Relaxed structures from a DFT study of Cr on Ge's site at the 30° Shockley partial in Ge (Fd-3m)

They can include metastable forms and reference structures, such as a clean host or a free molecule. Learned potentials proposed many of the starting structures, and made any amorphous part.

The defect in the dipole's cell (CrGe575, charge -1, net moment 3 μB), relaxed in r2SCAN:
576
Lattice="21.4749 -19.7064 0.976 20.3655 19.7064 -0.8394 0 0 16.0607" pbc="T T T"
Ge 12.514 9.428 -0.334
Ge 28.781 10.236 -0.272
Ge 17.226 6.147 -0.158
Ge 26.512 6.947 -0.166
Ge 26.48 9.398 -0.19
Ge 14.853 10.245 -0.212
Ge 14.876 12.717 -0.189
Ge 17.279 3.688 -0.087
Ge 24.201 6.135 -0.123
Ge 19.549 6.959 -0.126
Ge 19.527 9.418 -0.144
Ge 21.849 10.232 -0.139
Ge 21.854 12.691 -0.112
Ge 17.219 13.522 -0.123
Ge 24.17 13.509 -0.14
Ge 24.205 15.967 -0.076
Ge 21.957 2.861 -0.036
Ge 24.267 3.682 -0.047
Ge 17.277 15.983 -0.045
Ge 19.619 16.81 -0.023
Ge 19.745 -0.416 0.091
Ge 15.198 0.404 0.075
Ge 22.043 0.405 0.072
Ge 12.934 -0.433 0.153
Ge 12.969 -2.904 0.285
Ge 26.893 -2.855 0.275
Ge 29.329 -6.942 0.429
Ge 10.748 -6.309 0.456
Ge 31.66 -6.075 0.532
Ge 10.74 -3.902 0.456
Ge 31.661 -3.575 0.475
Ge 8.413 -7.037 0.586
Ge 6.142 -2.9 0.702
Ge 34.025 -2.787 0.875
Ge 6.203 -0.413 0.877
Ge 3.947 0.427 0.974
Ge 41.288 -0.423 1.109
Ge 39.003 0.421 1.168
Ge 4.236 2.885 1.199
Ge 6.605 3.687 1.28
Ge 34.208 -0.317 1.353
Ge 34.708 3.769 1.385
Ge 6.651 6.155 1.367
Ge 34.611 6.206 1.522
Ge 32.411 3.177 1.571
Ge 8.999 6.943 1.58
Ge 11.347 10.278 1.643
Ge 13.713 6.139 1.749
Ge 30.006 6.966 1.708
Ge 29.956 9.412 1.698
Ge 9.6 -0.658 1.793
Ge 11.436 2.809 1.754
Ge 13.755 3.672 1.835
Ge 27.7 6.135 1.824
Ge 16.041 6.963 1.832
Ge 16.029 9.428 1.81
Ge 25.32 10.219 1.825
Ge 25.316 12.669 1.846
Ge 18.46 2.862 1.944
Ge 20.718 6.136 1.89
Ge 23.033 6.95 1.882
Ge 23.007 9.405 1.864
Ge 18.359 10.24 1.859
Ge 18.374 12.702 1.888
Ge 20.701 13.518 1.904
Ge 25.552 0.409 2.033
Ge 25.468 2.868 1.958
Ge 20.773 3.679 1.953
Ge 27.79 3.681 1.964
Ge 20.751 15.977 1.977
Ge 23.075 16.805 1.956
Ge 16.286 -0.422 2.136
Ge 23.252 -0.415 2.067
Ge 30.087 -0.339 2.058
Ge 11.748 0.381 2.133
Ge 18.584 0.407 2.096
Ge 18.764 -16.811 2.182
Ge 21.089 -15.986 2.165
Ge 21.142 -13.527 2.24
Ge 21.069 -3.689 2.211
Ge 16.42 -2.878 2.225
Ge 23.381 -2.871 2.218
Ge 16.541 -12.679 2.287
Ge 23.469 -12.708 2.258
Ge 16.534 -10.233 2.322
Ge 23.484 -10.246 2.293
Ge 18.842 -9.416 2.286
Ge 25.814 -9.429 2.343
Ge 18.815 -6.963 2.276
Ge 25.803 -6.964 2.325
Ge 14.172 -6.171 2.342
Ge 21.127 -6.145 2.267
Ge 14.129 -3.716 2.289
Ge 28.093 -3.663 2.328
Ge 28.131 -6.132 2.407
Ge 9.582 -3.016 2.431
Ge 30.412 -2.776 2.409
Ge 32.195 0.813 2.36
Ge 30.494 -10.275 2.512
Ge 11.898 -9.471 2.45
Ge 11.883 -7.032 2.474
Ge 32.838 -6.94 2.574
Ge 7.258 -6.227 2.611
Ge 7.278 -3.787 2.654
Ge 35.184 -6.142 2.779
Ge 7.579 0.372 2.8
Ge 35.224 -3.669 2.862
Ge 37.599 -2.887 2.944
Ge 2.829 -0.428 2.975
Ge 0.545 0.417 3.035
Ge 37.871 -0.428 3.166
Ge 35.614 0.421 3.266
Ge 7.804 2.822 3.269
Ge 35.682 2.902 3.433
Cr 31.117 3.595 3.549
Ge 33.402 6.972 3.54
Ge 10.178 6.082 3.624
Ge 10.175 3.584 3.686
Ge 31.138 6.035 3.66
Ge 12.513 6.943 3.728
Ge 12.515 9.429 3.681
Ge 28.799 10.216 3.729
Ge 26.52 6.951 3.832
Ge 26.485 9.403 3.819
Ge 14.85 10.251 3.802
Ge 14.868 12.727 3.826
Ge 14.951 2.853 3.887
Ge 17.272 3.68 3.929
Ge 24.261 3.677 3.948
Ge 17.219 6.141 3.858
Ge 24.209 6.134 3.886
Ge 19.543 6.955 3.887
Ge 19.526 9.416 3.868
Ge 21.848 10.232 3.873
Ge 21.86 12.692 3.899
Ge 17.211 13.525 3.898
Ge 24.18 13.51 3.87
Ge 24.226 15.97 3.933
Ge 28.833 0.397 4.035
Ge 21.955 2.86 3.968
Ge 17.261 15.987 3.977
Ge 19.602 16.81 3.998
Ge 26.597 -0.459 4.096
Ge 19.792 -0.416 4.093
Ge 15.073 0.4 4.123
Ge 22.09 0.404 4.074
Ge 28.87 2.851 4.056
Ge 22.222 -16.817 4.164
Ge 17.626 -15.977 4.218
Ge 24.563 -15.988 4.19
Ge 17.592 -3.7 4.232
Ge 19.894 -2.872 4.207
Ge 12.766 -0.46 4.231
Ge 17.671 -13.52 4.282
Ge 24.623 -13.526 4.27
Ge 19.987 -12.705 4.257
Ge 26.962 -12.714 4.339
Ge 19.992 -10.248 4.291
Ge 15.362 -9.436 4.34
Ge 22.31 -9.434 4.297
Ge 15.343 -6.984 4.336
Ge 22.286 -6.978 4.285
Ge 17.648 -6.155 4.285
Ge 24.605 -6.169 4.316
Ge 24.545 -3.717 4.251
Ge 12.97 -2.908 4.306
Ge 26.854 -2.891 4.297
Ge 13.067 -10.298 4.416
Ge 26.988 -10.244 4.366
Ge 29.333 -6.943 4.442
Ge 29.326 -9.427 4.49
Ge 10.7 -6.183 4.479
Ge 31.669 -6.083 4.541
Ge 10.684 -3.719 4.488
Ge 31.68 -3.588 4.477
Ge 8.41 -7.04 4.598
Ge 6.186 -2.93 4.705
Ge 6.4 -0.462 4.822
Ge 34.061 -2.825 4.87
Ge 4.099 0.406 4.938
Ge 32.264 0.742 4.951
Ge 34.395 -0.379 5.238
Ge 41.219 -0.423 5.165
Ge 38.932 0.42 5.235
Ge 4.259 2.876 5.201
Ge 6.62 3.678 5.274
Ge 6.661 6.149 5.371
Ge 34.527 3.787 5.453
Ge 34.59 6.218 5.524
Ge 32.193 3.093 5.645
Ge 9.005 6.941 5.59
Ge 29.991 6.939 5.666
Ge 29.95 9.39 5.717
Ge 11.347 10.278 5.659
Ge 11.407 2.791 5.783
Ge 13.703 6.126 5.769
Ge 27.675 6.139 5.839
Ge 16.034 6.955 5.847
Ge 16.026 9.423 5.82
Ge 25.318 10.216 5.835
Ge 30.243 -0.355 5.927
Ge 13.739 3.653 5.855
Ge 27.626 3.688 5.942
Ge 20.718 6.137 5.902
Ge 23.032 6.95 5.889
Ge 23.005 9.404 5.876
Ge 18.359 10.234 5.871
Ge 18.378 12.696 5.898
Ge 25.31 12.666 5.865
Ge 20.706 13.516 5.914
Ge 18.463 2.863 5.956
Ge 25.357 2.857 5.999
Ge 20.775 3.68 5.964
Ge 20.759 15.976 5.982
Ge 23.086 16.806 5.961
Ge 16.323 -0.425 6.101
Ge 23.21 -0.427 6.122
Ge 18.612 0.407 6.078
Ge 25.494 0.401 6.099
Ge 18.753 -16.812 6.205
Ge 21.08 -15.984 6.186
Ge 21.059 -3.697 6.23
Ge 16.423 -2.882 6.231
Ge 23.368 -2.88 6.237
Ge 21.135 -13.525 6.259
Ge 16.529 -12.684 6.304
Ge 23.462 -12.704 6.278
Ge 16.526 -10.237 6.338
Ge 23.482 -10.242 6.31
Ge 18.836 -9.421 6.304
Ge 18.809 -6.968 6.297
Ge 25.805 -6.961 6.34
Ge 14.175 -6.179 6.348
Ge 21.12 -6.152 6.286
Ge 14.133 -3.723 6.309
Ge 28.102 -3.659 6.338
Ge 11.575 0.354 6.255
Ge 11.893 -9.489 6.426
Ge 25.813 -9.426 6.362
Ge 11.884 -7.048 6.434
Ge 28.138 -6.131 6.42
Ge 30.436 -2.786 6.404
Ge 30.496 -10.277 6.526
Ge 32.835 -6.94 6.593
Ge 7.25 -6.233 6.627
Ge 9.549 -3.005 6.578
Ge 7.256 -3.795 6.7
Ge 35.179 -6.143 6.804
Ge 35.216 -3.669 6.894
Ge 2.897 -0.425 6.93
Ge 7.394 0.411 6.924
Ge 37.581 -2.877 6.971
Ge 0.611 0.417 7.001
Ge 37.727 -0.407 7.227
Ge 9.53 -0.652 7.254
Ge 35.421 0.461 7.338
Ge 7.771 2.844 7.301
Ge 35.636 2.926 7.435
Ge 10.17 6.086 7.644
Ge 33.423 7.001 7.562
Ge 10.158 3.591 7.707
Ge 31.136 3.708 7.747
Ge 31.121 6.165 7.693
Ge 12.508 6.942 7.744
Ge 12.515 9.427 7.695
Ge 28.781 10.227 7.728
Ge 26.499 6.954 7.843
Ge 26.475 9.403 7.834
Ge 14.854 10.243 7.815
Ge 14.877 12.715 7.836
Ge 14.966 2.853 7.899
Ge 28.847 2.898 7.917
Ge 17.279 3.688 7.942
Ge 17.225 6.148 7.872
Ge 24.189 6.136 7.904
Ge 19.548 6.959 7.902
Ge 19.527 9.418 7.884
Ge 21.848 10.232 7.888
Ge 21.853 12.691 7.916
Ge 17.219 13.521 7.905
Ge 24.17 13.509 7.886
Ge 29.059 0.45 7.961
Ge 21.917 2.857 8.002
Ge 24.209 3.681 7.988
Ge 17.278 15.983 7.981
Ge 24.206 15.966 7.952
Ge 19.62 16.809 8.006
Ge 19.738 -0.421 8.125
Ge 26.755 -0.41 8.074
Ge 15.198 0.403 8.105
Ge 22.034 0.401 8.106
Ge 22.239 -16.817 8.169
Ge 17.604 -15.981 8.228
Ge 24.577 -15.991 8.193
Ge 19.883 -2.875 8.225
Ge 12.934 -0.434 8.182
Ge 17.661 -13.523 8.298
Ge 24.63 -13.529 8.278
Ge 19.98 -12.706 8.275
Ge 26.97 -12.723 8.349
Ge 19.994 -10.246 8.307
Ge 22.314 -9.427 8.314
Ge 22.297 -6.968 8.3
Ge 17.636 -6.154 8.303
Ge 24.619 -6.15 8.33
Ge 17.582 -3.698 8.25
Ge 24.565 -3.691 8.263
Ge 12.969 -2.907 8.313
Ge 26.885 -2.862 8.305
Ge 13.046 -10.258 8.437
Ge 26.99 -10.251 8.379
Ge 15.356 -9.435 8.358
Ge 15.331 -6.984 8.355
Ge 29.326 -9.431 8.504
Ge 29.328 -6.946 8.459
Ge 10.748 -6.313 8.481
Ge 10.741 -3.905 8.484
Ge 31.663 -3.586 8.499
Ge 8.413 -7.044 8.603
Ge 31.662 -6.083 8.56
Ge 6.143 -2.9 8.728
Ge 34.036 -2.824 8.906
Ge 6.204 -0.414 8.904
Ge 3.948 0.426 9.002
Ge 41.289 -0.424 9.134
Ge 39.004 0.42 9.19
Ge 4.243 2.884 9.224
Ge 6.61 3.686 9.307
Ge 34.257 -0.375 9.368
Ge 6.653 6.154 9.396
Ge 34.56 3.769 9.501
Ge 34.58 6.208 9.552
Ge 9.001 6.942 9.61
Ge 29.954 7.019 9.697
Ge 29.938 9.453 9.723
Ge 11.348 10.275 9.673
Ge 9.6 -0.659 9.821
Ge 11.437 2.809 9.784
Ge 32.258 2.997 9.762
Ge 13.714 6.139 9.78
Ge 27.665 6.156 9.847
Ge 16.029 9.429 9.84
Ge 13.756 3.672 9.866
Ge 27.701 3.701 9.93
Ge 20.713 6.138 9.922
Ge 16.042 6.964 9.863
Ge 23.028 6.954 9.911
Ge 23.004 9.408 9.894
Ge 18.36 10.239 9.888
Ge 25.317 10.222 9.851
Ge 18.374 12.701 9.917
Ge 25.315 12.672 9.875
Ge 20.702 13.517 9.934
Ge 18.449 2.863 9.982
Ge 25.408 2.868 9.983
Ge 20.757 3.681 9.995
Ge 20.753 15.976 10.006
Ge 23.077 16.803 9.985
Ge 23.248 -0.417 10.102
Ge 30.081 -0.388 10.055
Ge 18.581 0.408 10.129
Ge 25.547 0.412 10.063
Ge 18.764 -16.813 10.202
Ge 21.09 -15.986 10.189
Ge 21.067 -3.691 10.242
Ge 23.378 -2.872 10.249
Ge 16.283 -0.422 10.168
Ge 11.748 0.38 10.162
Ge 21.142 -13.527 10.268
Ge 16.524 -12.69 10.324
Ge 23.468 -12.709 10.289
Ge 23.483 -10.247 10.323
Ge 18.835 -9.422 10.317
Ge 18.812 -6.967 10.307
Ge 21.124 -6.148 10.298
Ge 14.127 -3.715 10.32
Ge 16.419 -2.878 10.256
Ge 16.524 -10.24 10.354
Ge 25.812 -9.432 10.374
Ge 25.799 -6.968 10.355
Ge 14.171 -6.169 10.372
Ge 28.127 -6.143 10.439
Ge 28.083 -3.677 10.356
Ge 30.403 -2.814 10.434
Ge 32.236 0.639 10.387
Ge 30.495 -10.277 10.542
Ge 11.894 -9.465 10.477
Ge 11.88 -7.027 10.504
Ge 9.583 -3.017 10.459
Ge 32.842 -6.944 10.604
Ge 7.258 -6.227 10.632
Ge 7.278 -3.787 10.679
Ge 35.191 -6.157 10.812
Ge 7.579 0.37 10.83
Ge 35.236 -3.69 10.894
Ge 37.607 -2.892 10.974
Ge 2.831 -0.429 11.003
Ge 0.547 0.415 11.061
Ge 37.892 -0.433 11.195
Ge 35.636 0.406 11.29
Ge 7.804 2.82 11.299
Ge 35.708 2.892 11.447
Ge 33.431 7.011 11.584
Ge 10.175 3.583 11.717
Ge 31.101 3.895 11.708
Ge 10.179 6.081 11.655
Ge 31.09 6.299 11.713
Ge 12.515 9.429 11.713
Ge 12.513 6.942 11.759
Ge 14.852 10.249 11.836
Ge 28.786 10.242 11.761
Ge 14.947 2.855 11.921
Ge 28.873 2.898 11.928
Ge 17.219 6.143 11.89
Ge 24.201 6.14 11.918
Ge 19.543 6.957 11.921
Ge 26.508 6.965 11.865
Ge 19.526 9.417 11.9
Ge 26.479 9.416 11.851
Ge 21.848 10.233 11.905
Ge 14.87 12.723 11.863
Ge 21.86 12.693 11.93
Ge 17.213 13.522 11.929
Ge 24.181 13.509 11.902
Ge 28.908 0.426 12.044
Ge 21.95 2.863 12.007
Ge 17.268 3.682 11.966
Ge 24.254 3.684 11.989
Ge 17.266 15.983 12.009
Ge 24.227 15.969 11.964
Ge 19.607 16.807 12.029
Ge 19.793 -0.413 12.125
Ge 26.641 -0.408 12.123
Ge 22.091 0.408 12.106
Ge 22.238 -16.819 12.181
Ge 17.645 -15.978 12.237
Ge 24.574 -15.989 12.213
Ge 19.896 -2.87 12.238
Ge 15.071 0.401 12.155
Ge 17.675 -13.521 12.31
Ge 24.627 -13.527 12.299
Ge 19.991 -12.702 12.286
Ge 19.996 -10.244 12.321
Ge 22.315 -9.426 12.327
Ge 22.294 -6.967 12.315
Ge 17.65 -6.151 12.316
Ge 24.615 -6.152 12.346
Ge 17.594 -3.697 12.263
Ge 24.561 -3.693 12.281
Ge 12.97 -2.905 12.337
Ge 26.875 -2.858 12.323
Ge 12.765 -0.458 12.262
Ge 26.965 -12.714 12.369
Ge 26.989 -10.244 12.396
Ge 15.367 -9.425 12.373
Ge 15.345 -6.975 12.367
Ge 13.067 -10.265 12.453
Ge 29.328 -9.428 12.52
Ge 29.335 -6.944 12.473
Ge 10.699 -6.177 12.51
Ge 10.683 -3.715 12.519
Ge 31.685 -3.592 12.509
Ge 8.404 -7.02 12.628
Ge 31.673 -6.086 12.572
Ge 6.187 -2.933 12.735
Ge 34.076 -2.846 12.901
Ge 6.401 -0.464 12.852
Ge 32.312 0.636 12.947
Ge 4.098 0.404 12.968
Ge 41.228 -0.427 13.196
Ge 4.259 2.874 13.231
Ge 34.453 -0.414 13.277
Ge 38.943 0.416 13.267
Ge 6.619 3.677 13.304
Ge 6.661 6.149 13.401
Ge 34.599 3.78 13.472
Ge 32.303 2.993 13.58
Ge 34.596 6.216 13.564
Ge 9.005 6.941 13.621
Ge 11.346 10.279 13.69
Ge 11.404 2.792 13.816
Ge 13.702 6.127 13.801
Ge 29.957 7.027 13.761
Ge 29.941 9.459 13.761
Ge 13.735 3.654 13.888
Ge 27.723 3.705 13.947
Ge 20.72 6.138 13.935
Ge 27.668 6.159 13.87
Ge 16.034 6.955 13.88
Ge 23.034 6.951 13.927
Ge 16.027 9.422 13.854
Ge 23.005 9.406 13.91
Ge 18.359 10.234 13.904
Ge 25.318 10.217 13.874
Ge 18.379 12.696 13.931
Ge 25.309 12.667 13.899
Ge 20.707 13.516 13.947
Ge 30.268 -0.354 13.972
Ge 18.466 2.865 13.991
Ge 25.426 2.873 14.006
Ge 20.779 3.682 14.003
Ge 20.761 15.975 14.015
Ge 23.088 16.806 13.993
Ge 16.323 -0.421 14.132
Ge 23.227 -0.415 14.148
Ge 18.612 0.41 14.109
Ge 25.517 0.417 14.129
Ge 18.797 -16.818 14.209
Ge 21.11 -15.984 14.201
Ge 21.144 -13.524 14.285
Ge 16.537 -12.684 14.332
Ge 23.468 -12.701 14.306
Ge 23.486 -10.239 14.339
Ge 18.84 -9.418 14.334
Ge 18.813 -6.964 14.327
Ge 21.125 -6.146 14.317
Ge 14.134 -3.716 14.341
Ge 21.067 -3.69 14.26
Ge 16.425 -2.877 14.262
Ge 23.377 -2.87 14.267
Ge 11.573 0.355 14.287
Ge 16.529 -10.235 14.369
Ge 25.816 -9.423 14.391
Ge 25.809 -6.957 14.369
Ge 14.178 -6.17 14.38
Ge 28.14 -6.127 14.448
Ge 28.104 -3.655 14.366
Ge 30.437 -2.791 14.434
Ge 11.899 -9.467 14.468
Ge 11.887 -7.031 14.468
Ge 30.496 -10.277 14.557
Ge 32.835 -6.938 14.627
Ge 9.549 -3.003 14.61
Ge 7.25 -6.23 14.666
Ge 7.254 -3.793 14.734
Ge 35.179 -6.143 14.842
Ge 35.217 -3.668 14.937
Ge 37.585 -2.882 15.001
Ge 2.898 -0.426 14.963
Ge 0.611 0.416 15.035
Ge 7.391 0.41 14.955
Ge 9.528 -0.651 15.287
Ge 37.741 -0.414 15.265
Ge 7.766 2.844 15.333
Ge 35.441 0.453 15.382
Ge 35.747 2.908 15.415
Ge 31.19 3.708 15.645
Ge 33.437 7.003 15.601
Ge 10.154 3.591 15.739
Ge 10.169 6.086 15.675
Ge 31.136 6.167 15.71
Ge 12.506 6.943 15.776
Ge 14.965 2.854 15.93
Ge 29.08 0.458 16.003
Ge 28.904 2.906 15.953
Ge 26.772 -0.402 16.104
Ge 22.239 -16.817 16.201
Ge 17.679 -15.98 16.227
Ge 24.577 -15.991 16.225
Ge 17.677 -13.521 16.323
Ge 24.63 -13.528 16.308
Ge 19.992 -12.701 16.301
Ge 20 -10.242 16.336
Ge 22.319 -9.422 16.343
Ge 22.302 -6.963 16.33
Ge 17.639 -6.15 16.332
Ge 17.586 -3.694 16.279
Ge 24.571 -3.684 16.294
Ge 19.888 -2.871 16.254
Ge 26.97 -12.722 16.379
Ge 26.991 -10.249 16.409
Ge 15.362 -9.43 16.388
Ge 15.334 -6.98 16.385
Ge 24.624 -6.145 16.36
Ge 13.053 -10.255 16.471
Ge 29.326 -9.428 16.534
